Relaxed structures from a DFT study of the reaction N-H* + Fe(iPr-amd)2 → N-Fe(iPr-amd)* + HiPr-amd (first ligand exchange; iPr-amd = N,N'-diisopropylacetamidinato) on β-Si3N4(0001) with 6.0 NH2 and 6.0 NH per nm²

They can include metastable forms and reference structures, such as a clean host or a free molecule. Learned potentials proposed many of the starting structures, and made any amorphous part.

A slab (C16FeH79N73Si45, net moment 2 μB), relaxed in r2SCAN+rVV10 with the first 60 atoms held:
214
Lattice="13.1581 0 0 -6.5791 11.3953 0 0 0 30" pbc="T T F"
H 10.907 0.976 6
H 6.859 1.361 6
H 1.971 1.461 6
H 4.328 4.775 6
H 0.28 5.159 6
H 8.55 5.26 6
H -2.251 8.573 6
H 6.859 8.958 6
H 1.971 9.058 6
H 4.546 1.866 6.36
H -0.657 2.727 6.36
H 9.269 3.005 6.359
H -2.033 5.664 6.36
H 5.922 6.525 6.36
H 2.689 6.803 6.359
H 4.546 9.463 6.36
H -0.657 10.323 6.36
H -3.89 10.602 6.359
N 8.772 0 7.197
Si 10.487 0.212 7.197
Si 7.731 1.379 7.197
Si 1.52 2.207 7.197
N -0.203 2.392 7.197
N 4.609 2.426 7.197
N 8.752 2.779 7.197
N 2.193 3.798 7.197
Si 3.908 4.011 7.197
Si 1.152 5.177 7.197
Si 8.099 6.006 7.197
N -1.97 6.225 7.197
N 6.376 6.191 7.197
N 2.173 6.577 7.197
N -4.386 7.597 7.197
Si -2.672 7.809 7.197
Si 7.731 8.975 7.197
Si 1.52 9.804 7.197
N -0.203 9.989 7.197
N 4.609 10.023 7.197
N -4.406 10.375 7.197
N 4.386 0 8.649
N 10.985 1.02 8.649
N 1.97 1.372 8.649
N 6.783 1.406 8.649
Si 5.059 1.591 8.649
Si -1.152 2.42 8.649
Si 9.251 3.586 8.649
N -2.193 3.799 8.649
N 4.406 4.818 8.649
N 0.203 5.205 8.649
N 8.549 5.171 8.649
Si -1.52 5.389 8.649
Si 5.427 6.218 8.649
Si 2.672 7.384 8.649
N 4.386 7.597 8.649
N -2.173 8.617 8.649
N 1.97 8.969 8.649
N 6.782 9.003 8.649
Si 5.059 9.188 8.649
Si -1.152 10.017 8.649
Si -3.908 11.183 8.649
Si 10.493 0.2 10.103
Si 7.74 1.389 10.098
Si 1.505 2.208 10.102
N -0.22 2.392 10.097
N 4.615 2.413 10.092
N 8.761 2.792 10.095
N 2.192 3.798 10.132
Si 3.913 3.999 10.101
Si 1.158 5.189 10.103
Si 8.085 6.006 10.101
N -1.962 6.211 10.096
N 6.36 6.189 10.096
N 2.182 6.589 10.095
N -4.386 7.597 10.131
Si -2.665 7.797 10.101
Si 7.738 8.988 10.101
Si 1.507 9.803 10.103
N -0.218 9.987 10.094
N 4.618 10.009 10.096
N -4.398 10.389 10.093
N 2.194 11.394 10.127
N 6.794 1.421 11.546
N 4.388 -0.001 11.643
N 10.988 1.002 11.559
N 1.952 1.376 11.557
Si 5.077 1.585 11.551
Si -1.165 2.406 11.56
Si 9.244 3.601 11.559
N 4.411 4.799 11.557
N 0.216 5.218 11.559
N 8.53 5.175 11.556
Si -1.505 5.386 11.56
Si 5.415 6.206 11.557
Si 2.667 7.398 11.557
N -2.168 8.601 11.553
N 1.951 8.969 11.557
N 6.795 9.018 11.555
Si 5.074 9.184 11.559
Si -1.16 10.005 11.555
Si -3.909 11.2 11.552
N -2.194 3.799 11.655
N 4.386 7.596 11.651
N -0.16 2.411 12.944
N 4.56 2.446 12.932
N 8.745 2.727 12.942
N 6.419 6.218 12.942
N -2.016 6.256 12.943
N 2.182 6.514 12.939
N -0.161 10.015 12.94
N 4.563 10.048 12.942
N -4.4 10.326 12.934
Si 10.471 0.224 13.023
Si 7.718 1.358 13.01
Si 1.535 2.203 13.021
Si 3.896 4.015 13.014
Si 1.145 5.155 13.021
Si 8.115 6.011 13.016
Si -2.683 7.829 13.015
Si 7.729 8.966 13.013
Si 1.536 9.803 13.022
N 8.767 -0.001 13.165
N 2.192 3.792 13.185
N -4.387 7.599 13.178
H 4.159 1.812 13.621
H 9.506 2.672 13.619
H -0.503 3.08 13.633
H -2.441 5.623 13.621
H 2.941 6.467 13.618
H 6.08 6.898 13.621
H 4.131 9.42 13.621
H -3.645 10.277 13.617
H -0.488 10.709 13.612
N 10.891 1.114 14.445
N 6.712 1.267 14.406
N 2.093 1.37 14.436
N 4.349 4.897 14.434
N 0.143 5.085 14.429
N 8.679 5.185 14.425
N -2.256 8.745 14.424
N 6.735 8.905 14.421
N 2.102 8.979 14.429
H -0.531 5.827 14.549
H 1.826 8.011 14.513
H -1.276 8.965 14.538
H 1.768 0.42 14.556
H 11.869 1.305 14.61
H 6.07 2.029 14.572
H 8.371 4.233 14.56
H 5.334 5.089 14.554
H 6.06 9.645 14.553
H 7.204 0.99 15.248
H 10.426 0.782 15.282
H 1.976 1.905 15.287
H 3.939 4.532 15.284
H 0.646 4.906 15.287
H 8.61 5.72 15.28
H -2.642 8.359 15.276
H 7.214 8.67 15.278
H 1.914 9.48 15.293
H 4.362 6.937 15.921
H 0.058 7.754 15.918
H 8.785 2.599 15.991
H 4.518 8.679 15.998
H -1.99 11.285 16.468
C 4.545 7.771 16.601
H -1.005 6.891 17.039
C -0.187 7.613 16.97
H 5.548 7.647 17.012
H 6.58 2.508 17.066
C 8.681 2.817 17.055
H 2.52 7.649 17.148
H 8.623 3.899 17.185
H -1.571 9.207 17.232
H 11.749 1.425 17.344
N 0.352 9.999 17.308
C 5.074 0.29 17.363
N 7.562 0.699 17.428
H 4.969 1.372 17.354
C -0.063 11.269 17.373
H 0.678 7.179 17.474
C 7.448 2.135 17.628
H 9.583 2.459 17.551
C -0.587 8.926 17.628
C 3.461 7.816 17.676
H 6.181 9.807 17.786
Fe 2.09 10.606 17.996
H 3.631 5.721 18.195
H -2.034 11.295 18.235
N 3.268 9.11 18.325
H -0.173 0.778 18.431
C 12.105 1.42 18.377
H -0.739 2.435 18.632
C 3.609 6.691 18.699
C 5.699 9.621 18.749
C 4.237 9.961 18.672
N 3.708 11.161 18.902
H 5.836 8.572 19
C 7.246 2.468 19.105
C -0.702 8.743 19.142
C 10.992 0.964 19.326
H 10.229 1.746 19.304
H 7.204 3.548 19.264
H 4.535 6.791 19.271
H 2.776 6.699 19.405
H -1.396 7.935 19.388
H 6.32 2.027 19.481
H 6.199 10.23 19.497
H 0.281 8.497 19.551
H -1.046 9.656 19.632
H 8.07 2.059 19.693
C 11.46 0.886 20.781
H 12.266 0.165 20.925
H 11.83 1.861 21.106
H 10.63 0.598 21.426

A slab (C16FeH79N73Si45, net moment 4 μB), relaxed in r2SCAN+rVV10 with the first 60 atoms held:
214
Lattice="13.1581 0 0 -6.5791 11.3953 0 0 0 30" pbc="T T F"
H 10.907 0.976 6
H 6.859 1.361 6
H 1.971 1.461 6
H 4.328 4.775 6
H 0.28 5.159 6
H 8.55 5.26 6
H -2.251 8.573 6
H 6.859 8.958 6
H 1.971 9.058 6
H 4.546 1.866 6.36
H -0.657 2.727 6.36
H 9.269 3.005 6.359
H -2.033 5.664 6.36
H 5.922 6.525 6.36
H 2.689 6.803 6.359
H 4.546 9.463 6.36
H -0.657 10.323 6.36
H -3.89 10.602 6.359
N 8.772 0 7.197
Si 10.487 0.212 7.197
Si 7.731 1.379 7.197
Si 1.52 2.207 7.197
N -0.203 2.392 7.197
N 4.609 2.426 7.197
N 8.752 2.779 7.197
N 2.193 3.798 7.197
Si 3.908 4.011 7.197
Si 1.152 5.177 7.197
Si 8.099 6.006 7.197
N -1.97 6.225 7.197
N 6.376 6.191 7.197
N 2.173 6.577 7.197
N -4.386 7.597 7.197
Si -2.672 7.809 7.197
Si 7.731 8.975 7.197
Si 1.52 9.804 7.197
N -0.203 9.989 7.197
N 4.609 10.023 7.197
N -4.406 10.375 7.197
N 4.386 0 8.649
N 10.985 1.02 8.649
N 1.97 1.372 8.649
N 6.783 1.406 8.649
Si 5.059 1.591 8.649
Si -1.152 2.42 8.649
Si 9.251 3.586 8.649
N -2.193 3.799 8.649
N 4.406 4.818 8.649
N 0.203 5.205 8.649
N 8.549 5.171 8.649
Si -1.52 5.389 8.649
Si 5.427 6.218 8.649
Si 2.672 7.384 8.649
N 4.386 7.597 8.649
N -2.173 8.617 8.649
N 1.97 8.969 8.649
N 6.782 9.003 8.649
Si 5.059 9.188 8.649
Si -1.152 10.017 8.649
Si -3.908 11.183 8.649
N 8.773 0 10.128
Si 10.494 0.2 10.103
Si 7.74 1.39 10.099
Si 1.506 2.208 10.102
N -0.219 2.391 10.096
N 4.616 2.414 10.094
N 8.762 2.792 10.095
N 2.193 3.798 10.132
Si 3.914 3.999 10.102
Si 1.159 5.188 10.102
Si 8.085 6.006 10.102
N -1.961 6.211 10.096
N 6.36 6.19 10.095
N 2.182 6.589 10.094
N -4.386 7.597 10.131
Si -2.665 7.797 10.101
Si 7.738 8.987 10.102
Si 1.506 9.805 10.101
N -0.219 9.989 10.093
N 4.618 10.009 10.096
N -4.399 10.39 10.095
N 6.795 1.421 11.549
N 4.385 0.003 11.646
N 10.992 1 11.56
N 1.952 1.377 11.558
Si 5.076 1.589 11.554
Si -1.163 2.406 11.559
Si 9.247 3.601 11.557
N 4.411 4.8 11.558
N 0.217 5.218 11.558
N 8.532 5.174 11.556
Si -1.503 5.384 11.557
Si 5.416 6.206 11.557
Si 2.668 7.399 11.555
N 4.386 7.596 11.649
N -2.169 8.601 11.554
N 1.951 8.97 11.553
N 6.796 9.017 11.557
Si 5.075 9.184 11.559
Si -1.164 10.008 11.553
Si -3.912 11.2 11.555
N -2.192 3.797 11.651
N -0.158 2.417 12.943
N 4.563 2.452 12.938
N 8.75 2.726 12.939
N 6.422 6.219 12.938
N -2.015 6.251 12.939
N 2.179 6.521 12.938
N -0.163 10.02 12.934
N 4.564 10.045 12.944
N -4.401 10.322 12.937
Si 10.476 0.223 13.023
Si 7.725 1.358 13.009
Si 1.537 2.209 13.022
Si 3.898 4.025 13.022
Si 1.145 5.161 13.022
Si 8.116 6.007 13.018
Si -2.68 7.825 13.015
Si 7.727 8.96 13.017
Si 1.532 9.806 13.013
N 2.194 3.798 13.188
N -4.383 7.596 13.181
N 2.193 11.392 13.167
H 4.149 1.819 13.62
H 9.506 2.677 13.622
H -0.501 3.088 13.629
H -2.433 5.619 13.621
H 2.935 6.479 13.62
H 6.084 6.897 13.62
H 4.137 9.416 13.624
H -3.647 10.279 13.622
H -0.49 10.71 13.61
N 10.9 1.12 14.439
N 6.722 1.265 14.406
N 2.1 1.374 14.432
N 4.342 4.924 14.432
N 0.146 5.097 14.432
N 8.674 5.177 14.428
N -2.237 8.725 14.429
N 6.732 8.888 14.428
N 2.08 8.977 14.421
H 1.788 8.016 14.526
H -1.251 8.923 14.54
H 1.773 0.426 14.559
H 11.877 1.322 14.594
H 6.062 2.016 14.551
H 8.363 4.226 14.566
H 5.322 5.127 14.569
H -0.522 5.845 14.56
H 6.05 9.621 14.558
H 10.448 0.799 15.285
H 7.215 1.023 15.256
H 2.005 1.911 15.284
H 3.899 4.617 15.287
H 0.647 4.904 15.289
H 8.601 5.715 15.281
H -2.622 8.332 15.278
H 7.234 8.694 15.283
H 1.943 9.496 15.281
H -1.903 11.212 16.13
H 0.186 7.862 16.233
H 8.986 2.558 16.38
H 5.007 8.027 16.422
H 4.378 9.683 16.426
H 6.549 2.581 16.717
H 3.289 8.322 16.693
H 4.852 1.429 16.829
C 4.292 8.701 16.897
C 4.95 0.365 17.035
H -1.653 9.23 17.149
C 8.565 2.92 17.321
H 8.517 4.009 17.279
C -0.092 7.769 17.284
H -0.743 6.898 17.396
C 6.344 0.004 17.462
C 7.188 2.321 17.573
N 7.329 0.879 17.68
N 0.158 10.144 17.676
H 4.235 0.097 17.816
C -0.774 9.038 17.779
H 0.82 7.595 17.863
H 9.246 2.634 18.129
C 4.507 8.794 18.397
H 5.046 6.699 18.59
H 5.536 9.143 18.581
Fe 1.868 10.815 18.557
H 6.431 3.996 18.731
C 6.556 2.915 18.831
H 3.328 7.046 18.848
N 3.554 9.748 18.933
H 5.577 2.472 19.027
C 4.342 7.41 19.03
C -1.241 8.872 19.226
H -1.945 8.042 19.324
H -1.724 9.782 19.59
H 7.194 2.721 19.695
H -0.377 8.675 19.867
H 4.506 7.429 20.108
C 3.647 10.284 20.149
N 2.661 11.14 20.402
H 5.591 9.505 20.649
H 9.153 2.396 20.904
C 4.734 9.965 21.136
H 7.02 0.944 21.213
H 10.705 1.776 21.463
C 9.049 0.386 21.686
C 9.636 1.798 21.68
H 5.064 10.867 21.651
H 4.365 9.27 21.895
C 7.557 0.413 22.002
H 0.578 10.794 22.052
H 2.97 11.205 22.476
H 9.487 2.294 22.642
H 7.364 0.915 22.952

A slab (C16FeH79N73Si45, net moment 4 μB), relaxed in r2SCAN+rVV10 with the first 60 atoms held:
214
Lattice="13.1581 0 0 -6.5791 11.3953 0 0 0 30" pbc="T T F"
H 10.907 0.976 6
H 6.859 1.361 6
H 1.971 1.461 6
H 4.328 4.775 6
H 0.28 5.159 6
H 8.55 5.26 6
H -2.251 8.573 6
H 6.859 8.958 6
H 1.971 9.058 6
H 4.546 1.866 6.36
H -0.657 2.727 6.36
H 9.269 3.005 6.359
H -2.033 5.664 6.36
H 5.922 6.525 6.36
H 2.689 6.803 6.359
H 4.546 9.463 6.36
H -0.657 10.323 6.36
H -3.89 10.602 6.359
N 8.772 0 7.197
Si 10.487 0.212 7.197
Si 7.731 1.379 7.197
Si 1.52 2.207 7.197
N -0.203 2.392 7.197
N 4.609 2.426 7.197
N 8.752 2.779 7.197
N 2.193 3.798 7.197
Si 3.908 4.011 7.197
Si 1.152 5.177 7.197
Si 8.099 6.006 7.197
N -1.97 6.225 7.197
N 6.376 6.191 7.197
N 2.173 6.577 7.197
N -4.386 7.597 7.197
Si -2.672 7.809 7.197
Si 7.731 8.975 7.197
Si 1.52 9.804 7.197
N -0.203 9.989 7.197
N 4.609 10.023 7.197
N -4.406 10.375 7.197
N 4.386 0 8.649
N 10.985 1.02 8.649
N 1.97 1.372 8.649
N 6.783 1.406 8.649
Si 5.059 1.591 8.649
Si -1.152 2.42 8.649
Si 9.251 3.586 8.649
N -2.193 3.799 8.649
N 4.406 4.818 8.649
N 0.203 5.205 8.649
N 8.549 5.171 8.649
Si -1.52 5.389 8.649
Si 5.427 6.218 8.649
Si 2.672 7.384 8.649
N 4.386 7.597 8.649
N -2.173 8.617 8.649
N 1.97 8.969 8.649
N 6.782 9.003 8.649
Si 5.059 9.188 8.649
Si -1.152 10.017 8.649
Si -3.908 11.183 8.649
N 8.773 0 10.127
Si 10.494 0.2 10.103
Si 7.74 1.39 10.099
Si 1.505 2.208 10.102
N -0.22 2.391 10.096
N 4.616 2.414 10.094
N 8.762 2.792 10.095
N 2.193 3.798 10.131
Si 3.914 3.999 10.102
Si 1.159 5.188 10.102
Si 8.085 6.006 10.102
N -1.961 6.211 10.096
N 6.36 6.189 10.095
N 2.182 6.589 10.094
N -4.386 7.597 10.13
Si -2.666 7.797 10.1
Si 7.738 8.987 10.102
Si 1.506 9.805 10.101
N -0.219 9.989 10.093
N 4.618 10.009 10.096
N -4.399 10.39 10.095
N 6.795 1.421 11.549
N 4.385 0.002 11.646
N 10.992 1 11.56
N 1.952 1.377 11.558
Si 5.076 1.588 11.554
Si -1.163 2.406 11.559
Si 9.246 3.601 11.558
N 4.411 4.8 11.558
N 0.217 5.218 11.558
N 8.532 5.175 11.556
Si -1.503 5.385 11.558
Si 5.416 6.205 11.557
Si 2.668 7.399 11.555
N 4.387 7.596 11.65
N -2.169 8.602 11.553
N 1.951 8.97 11.553
N 6.795 9.016 11.557
Si 5.075 9.183 11.559
Si -1.164 10.008 11.552
Si -3.912 11.2 11.555
N -2.193 3.798 11.652
N -0.158 2.417 12.943
N 4.564 2.452 12.938
N 8.749 2.726 12.939
N 6.422 6.216 12.939
N -2.014 6.253 12.939
N 2.179 6.52 12.938
N -0.163 10.019 12.934
N 4.564 10.045 12.944
N -4.402 10.322 12.937
Si 10.476 0.222 13.023
Si 7.725 1.357 13.009
Si 1.537 2.208 13.022
Si 3.898 4.024 13.022
Si 1.145 5.161 13.022
Si 8.117 6.007 13.019
Si -2.681 7.825 13.013
Si 7.727 8.96 13.017
Si 1.532 9.805 13.013
N 2.194 3.797 13.188
N -4.384 7.596 13.181
N 2.193 11.392 13.167
H 4.15 1.818 13.621
H 9.505 2.676 13.622
H -0.5 3.09 13.628
H -2.433 5.621 13.622
H 2.936 6.477 13.619
H 6.083 6.893 13.622
H 4.137 9.415 13.625
H -3.648 10.279 13.621
H -0.49 10.71 13.609
N 10.901 1.118 14.439
N 6.721 1.264 14.406
N 2.099 1.373 14.432
N 4.341 4.922 14.433
N 0.146 5.096 14.431
N 8.678 5.179 14.429
N -2.24 8.729 14.427
N 6.732 8.889 14.428
N 2.079 8.977 14.421
H 1.789 8.015 14.525
H -1.254 8.926 14.538
H 1.771 0.425 14.558
H 11.878 1.322 14.592
H 6.063 2.015 14.553
H 8.371 4.228 14.573
H 5.321 5.121 14.573
H -0.522 5.844 14.559
H 6.05 9.623 14.558
H 10.453 0.793 15.286
H 7.21 1.012 15.256
H 2.002 1.909 15.284
H 3.895 4.616 15.287
H 0.647 4.905 15.288
H 8.626 5.719 15.282
H -2.625 8.334 15.275
H 7.233 8.694 15.284
H 1.94 9.494 15.281
H -1.928 11.171 16.098
H 0.134 7.837 16.182
H 8.949 2.518 16.396
H 5.014 7.982 16.44
H 4.393 9.641 16.45
H 6.513 2.534 16.733
H 3.291 8.281 16.665
H 4.824 1.383 16.806
C 4.289 8.652 16.904
C 4.917 0.319 17.008
H -1.707 9.196 17.126
C -0.16 7.719 17.226
C 8.528 2.867 17.342
H 8.479 3.957 17.315
H -0.829 6.858 17.304
C -0.274 11.346 17.447
C 7.151 2.264 17.585
N 7.292 0.821 17.678
C -0.827 8.986 17.747
N 0.112 10.088 17.659
H 4.192 0.049 17.78
H 0.741 7.513 17.811
H 9.209 2.57 18.145
C 4.463 8.721 18.411
H 4.98 6.619 18.592
H 5.489 9.059 18.627
Fe 1.817 10.745 18.555
C 6.516 2.843 18.849
H 6.392 3.925 18.764
H 3.257 6.978 18.803
N 3.503 9.675 18.938
H 5.536 2.398 19.036
C 4.269 7.33 19.019
C -1.29 8.8 19.193
H -1.994 7.969 19.281
H -1.773 9.705 19.569
H 7.15 2.635 19.713
H -0.426 8.594 19.83
H 4.4 7.335 20.102
C 3.573 10.191 20.164
N 2.579 11.037 20.416
H 5.512 9.411 20.683
H 9.065 2.279 20.979
H 6.922 0.828 21.204
C 4.648 9.864 21.163
H 10.602 1.642 21.561
C 8.938 0.252 21.711
H 4.967 10.762 21.692
C 9.528 1.662 21.752
H 4.271 9.161 21.91
C 7.439 0.277 21.994
H 0.456 10.659 22.013
H 2.84 11.05 22.498
H 9.357 2.135 22.722
H 7.226 0.759 22.95

A slab (C16FeH79N73Si45, net moment 4 μB), relaxed in r2SCAN+rVV10 with the first 60 atoms held:
214
Lattice="13.1581 0 0 -6.5791 11.3953 0 0 0 30" pbc="T T F"
H 10.907 0.976 6
H 6.859 1.361 6
H 1.971 1.461 6
H 4.328 4.775 6
H 0.28 5.159 6
H 8.55 5.26 6
H -2.251 8.573 6
H 6.859 8.958 6
H 1.971 9.058 6
H 4.546 1.866 6.36
H -0.657 2.727 6.36
H 9.268 3.005 6.359
H -2.033 5.664 6.36
H 5.922 6.525 6.36
H 2.69 6.803 6.359
H 4.546 9.463 6.36
H -0.657 10.323 6.36
H -3.89 10.602 6.359
N 8.772 0 7.197
Si 10.487 0.212 7.197
Si 7.731 1.378 7.197
Si 1.52 2.207 7.197
N -0.203 2.392 7.197
N 4.609 2.426 7.197
N 8.752 2.779 7.197
N 2.193 3.798 7.197
Si 3.908 4.011 7.197
Si 1.152 5.177 7.197
Si 8.099 6.006 7.197
N -1.97 6.225 7.197
N 6.376 6.19 7.197
N 2.173 6.577 7.197
N -4.386 7.597 7.197
Si -2.672 7.809 7.197
Si 7.731 8.975 7.197
Si 1.52 9.804 7.197
N -0.203 9.989 7.197
N 4.609 10.023 7.197
N -4.406 10.375 7.197
N 4.386 0 8.649
N 10.985 1.02 8.649
N 1.97 1.372 8.649
N 6.782 1.406 8.649
Si 5.059 1.591 8.649
Si -1.152 2.42 8.649
Si 9.251 3.586 8.649
N -2.193 3.798 8.649
N 4.406 4.818 8.649
N 0.203 5.205 8.649
N 8.549 5.171 8.649
Si -1.52 5.39 8.649
Si 5.427 6.218 8.649
Si 2.672 7.384 8.649
N 4.386 7.597 8.649
N -2.173 8.617 8.649
N 1.97 8.969 8.649
N 6.782 9.003 8.649
Si 5.059 9.188 8.649
Si -1.152 10.017 8.649
Si -3.908 11.183 8.649
N 8.771 0 10.128
Si 10.492 0.199 10.099
Si 7.737 1.391 10.101
Si 1.506 2.208 10.102
N -0.218 2.393 10.094
N 4.616 2.412 10.096
N 8.759 2.793 10.094
N 2.193 3.798 10.133
Si 3.914 3.999 10.104
Si 1.159 5.188 10.103
Si 8.085 6.007 10.102
N -1.961 6.212 10.095
N 6.359 6.19 10.096
N 2.182 6.59 10.095
N -4.386 7.598 10.131
Si -2.664 7.798 10.102
Si 7.738 8.987 10.102
Si 1.506 9.805 10.101
N -0.22 9.989 10.095
N 4.617 10.009 10.095
N -4.399 10.39 10.096
N 10.992 1.003 11.549
N 1.95 1.376 11.559
N 6.794 1.422 11.556
Si 5.075 1.587 11.559
Si -1.165 2.41 11.553
Si 9.246 3.604 11.553
N -2.194 3.8 11.644
N 4.411 4.799 11.56
N 0.217 5.218 11.558
N 8.531 5.177 11.556
Si -1.503 5.385 11.556
Si 5.416 6.206 11.559
Si 2.667 7.4 11.557
N -2.167 8.598 11.557
N 1.953 8.973 11.554
N 6.796 9.016 11.558
Si 5.076 9.184 11.558
Si -1.163 10.005 11.558
Si -3.912 11.198 11.558
N 4.386 0 11.651
N 4.387 7.597 11.652
N -0.164 2.424 12.937
N 4.56 2.449 12.944
N 8.754 2.73 12.934
N -2.014 6.247 12.939
N 6.423 6.217 12.94
N 2.176 6.523 12.939
N -0.157 10.018 12.94
N 4.567 10.052 12.941
N -4.402 10.32 12.941
Si 10.476 0.229 13.01
Si 7.729 1.366 13.014
Si 1.53 2.211 13.018
Si 3.896 4.024 13.025
Si 1.144 5.163 13.022
Si 8.117 6.005 13.022
Si -2.678 7.819 13.02
Si 7.727 8.956 13.018
Si 1.54 9.809 13.016
N 8.774 0.003 13.164
N 2.191 3.798 13.189
N -4.383 7.594 13.185
H 4.153 1.817 13.632
H 9.513 2.683 13.613
H -0.505 3.1 13.62
H -2.427 5.614 13.623
H 2.93 6.481 13.624
H 6.082 6.89 13.625
H 4.131 9.425 13.617
H -3.639 10.266 13.616
H -0.49 10.701 13.619
N 10.887 1.137 14.416
N 6.745 1.294 14.431
N 2.066 1.369 14.433
N 4.339 4.925 14.435
N 0.146 5.099 14.435
N 8.676 5.172 14.43
N -2.24 8.722 14.423
N 6.722 8.892 14.425
N 2.108 8.988 14.424
H 1.743 0.414 14.528
H 1.791 8.036 14.545
H 6.044 9.634 14.529
H 11.854 1.356 14.602
H 6.071 2.034 14.568
H 8.357 4.223 14.565
H 5.323 5.119 14.56
H -0.512 5.854 14.569
H -1.267 8.953 14.559
H 10.374 0.877 15.247
H 7.252 1.089 15.283
H 1.92 1.889 15.288
H 3.928 4.572 15.289
H 0.659 4.909 15.285
H 8.62 5.706 15.285
H -2.678 8.426 15.284
H 7.22 8.717 15.288
H 1.995 9.521 15.28
H -1.205 11.139 16.11
H -2.957 11.294 16.143
H 9.605 2.779 16.385
H 0.33 8.252 16.515
H 5.154 10.705 16.47
H 3.848 2.351 16.608
H 4.502 9.063 16.56
H 5.613 2.309 16.73
C -2.079 11.109 16.765
H 2.778 7.974 16.86
H 11.452 1.26 17.052
C 4.609 10.002 17.101
H -2.147 10.109 17.197
C 4.684 2.173 17.289
C 10.026 2.82 17.39
H 10.764 3.624 17.415
H 0.674 6.811 17.49
C 0.728 7.902 17.469
C 3.274 10.564 17.489
N 2.166 9.832 17.631
N 9.63 0.46 17.741
C 2.16 8.379 17.674
C 10.655 1.486 17.774
C 4.634 0.756 17.866
H 5.217 9.819 17.991
H 4.662 2.926 18.081
H 9.222 3.06 18.092
H 0.09 8.296 18.266
Fe 7.792 0.022 18.473
H 3.752 0.682 18.518
N 5.837 0.478 18.625
H 2.691 6.771 19.038
C 2.71 7.863 19.004
C 11.294 1.566 19.161
H -1.088 2.334 19.191
H 3.739 8.19 19.163
H 11.741 0.611 19.444
H 2.102 8.248 19.826
C 5.963 0.722 19.928
H 10.531 1.816 19.902
N 7.21 0.535 20.354
H 4.388 2.078 20.437
H 4.016 0.392 20.756
C 4.811 1.139 20.797
H 3.05 11.374 21.288
H 8.774 2.407 21.517
C 7.616 0.6 21.743
H 1.965 10.042 21.695
H 5.109 1.272 21.833
C 2.23 11.07 21.944
H 7.106 2.698 22.011
C 7.962 2.034 22.146
H 6.805 0.243 22.394
H 2.582 11.102 22.977
H 8.28 2.086 23.19
